Simulation summary

| formula | space group | case | method | remark | result |
|---|---|---|---|---|---|
| rock-salt LiCl | Fm-3m | (110) surface, 3.6 Å film | PBE+D3 | - | electron affinity χ 1.84 eV |
| YC2 | Immm | Hf substituting for Y, under +1% of biaxial strain in the (100) plane, 1 in 8 | PET-OMat-S (machine-learned potential) | - | energy of substitution 1.26 eV |
| Li2AgIn (110) | F-43m | 6.9 Å film | r2SCAN meta-GGA | doubtful: it includes the strain energy of another functional's geometry | γ_surf 0.82 J m-2 |
| ZrMoN2 | P-6m2 | neutral Mo-on-Zr antisite, 32-atom cell | GGA-PBEsol | - | mean radial shift ⟨Δr⟩ of the defect's first neighbours (negative if inward) -0.085 angstrom; maximum host-atom displacement 0.245 angstrom |